Simulation summary

When Ni₄Pt₃ intermetallic (Immm) is calculated with DFT (r2SCAN), the number of electrons in occupied 3d states per Ni atom is 8.7, the centroid of the occupied Ni 3d PDOS (E_F = 0) is -2.09 eV, the number of electrons in occupied 5d states per Pt atom is 9.0 and the centroid of the occupied Pt 5d PDOS (E_F = 0) is -3.80 eV.

We ran r²SCAN+rVV10 on the barium gallium arsenide BaGaAs (P3m1) and found that its computed band gap E_g is 0.31 eV.

We ran DFT (r2SCAN) on Sr₄WN₄Cl₂ (P2₁/m) and found that its m_e* is 0.56 m₀.

We ran DFT (r2SCAN) on Pb₂TiO(SeO₃)₂ClF (P2₁) and found that its B/G ratio is 1.66, its longitudinal sound velocity is 3.62 km/s, its shear wave velocity is 2.09 km/s, its v_m is 2.32 km/s, its Debye temp. is 274 K and its amorphous limit of the lattice thermal conductivity is 0.68 W/mK.

When the barium calcium silicide BaCa₄Si₃ (P4/mmm) is calculated with DFT (r2SCAN), the average Bader volume of Ba is 32.1 Å³, the average Bader volume of Ca is 16.7 Å³ and the average Bader volume of Si is 47.5 Å³.

We ran DFT (r2SCAN) on CaCuAl intermetallic (P6̄2m) and found that its average Bader volume of Ca is 14.0 Å³, its average Bader volume of Cu is 25.6 Å³ and its average Bader volume of Al is 19.7 Å³.

When MgCo₂Al intermetallic (P4/mmm) is calculated with DFT (r2SCAN), the density of states at the Fermi level is 0.45 per eV per atom.

When the barium platinum arsenide BaPtAs₂ (P2/m) is calculated with r²SCAN+rVV10, the average Bader volume of Ba is 26.2 Å³, the average Bader volume of Pt is 24.9 Å³ and the average Bader volume of As is 24.4 Å³.

When the calcium americium niobium oxide Ca₂AmNbO₆ (Pc) is calculated with DFT (r2SCAN), the magnetic moment is 0.60 μ_B/atom.

We ran DFT (r2SCAN) on MgZr₂Nb intermetallic (C2/m) and found that its real part of the dielectric constant at a wavelength of 633 nm is -7.2 and its optical dielectric constant (imaginary part, 633 nm) is 25.

We ran DFT (r2SCAN) on Y₃Ag₄Ga₂ intermetallic (C2/m) and found that its plasma energy ħω_p is 3.89 eV, its square root of the mean-square Fermi velocity is 4.64 ×10⁵ m/s, its bulk resistivity × electron mean free path is 16.3 ×10⁻¹⁶ Ω m², its minimum plasma energy ħω_p is 3.52 eV, its largest intraband plasma frequency is 4.19 eV and its ρ_0λ along the best axis is 14.6 ×10⁻¹⁶ Ω m².

We ran DFT (r2SCAN) on Y₂Al intermetallic (Pnma) and found that its plasma energy ħω_p is 2.34 eV, its square root of the mean-square Fermi velocity is 2.72 ×10⁵ m/s, its bulk resistivity × electron mean free path is 25.4 ×10⁻¹⁶ Ω m², its minimum plasma energy ħω_p is 2.09 eV, its largest intraband plasma frequency is 2.55 eV and its ρ_0λ along the best axis is 22.1 ×10⁻¹⁶ Ω m².

When La₅Ni₂Bi intermetallic (I4/mcm) is calculated with DFT (r2SCAN), the volume dependence of the magnetic moment, ∂ln m/∂ln V is -0.06 and the bulk modulus B is 47.9 GPa.

When the lanthanum manganese americium oxide La₃Mn₄AmO₁₂ (Pm) is calculated with r²SCAN+U, the density of states at the Fermi energy including spin-orbit interaction is 0.11 per eV per atom.

We ran DFT (r2SCAN) on the 193Ir Mössbauer spectrum of Ca₆IrZn₂ intermetallic (P2₁/c) and found that its Ir isomer shift relative to Ir metal is 3.20 mm/s.

We ran DFT (r2SCAN) on ScMnCu₄Ga₂ intermetallic (P4/mmm) and found that its magnetic moment on the manganese atom is 3.84 μB.

We ran DFT (r2SCAN) on the lead niobium fluoride PbNbF₆ (C2/m) and found that its enthalpy of formation is -2.98 eV per atom.

When the cesium strontium ytterbium arsenide Cs₂SrYbAs₂ (P4̄m2) is calculated with r²SCAN+rVV10, the enthalpy of formation is -1.01 eV per atom.

When Li2PaUN4 (I-4m2) is calculated with DFT (r2SCAN), the electron DOS effective mass is 5.6 m₀, the CB effective density of states at 300 K is 3.4e+20 per cm³, the energy of the next same-spin conduction band above the lowest conduction band is 0.00 eV, the energy offset to the CBM of the other spin channel is 0.37 eV, the hole effective mass is 1.5 m₀ and the valence-band density-of-states effective mass is 2.3 m₀.

When the rubidium lead zinc sulfide Rb₂PbZn₂S₄ (C2/m) is calculated with r²SCAN+rVV10, the average volume per atom is 25.6 Å3/atom.

When CaCoGa₃ intermetallic (C2/m) is calculated with DFT (r2SCAN), the magnetic moment on the cobalt atom is 0.87 μB.

When Na₄Si₂Se₅ (P1̄) is calculated with DFT (r2SCAN), the first-neighbor distance r(Si–Se) is 2.24 angstrom and the first-neighbor distance r(Na–Se) is 2.93 angstrom.

We ran DFT (r2SCAN) on VNi₃Pt₄ intermetallic (I4/mmm) and found that its enthalpy of formation is -0.30 eV per atom.

When La₃InSn₃ intermetallic (C2/m) is calculated with DFT (r2SCAN), the enthalpy of formation is -0.81 eV per atom.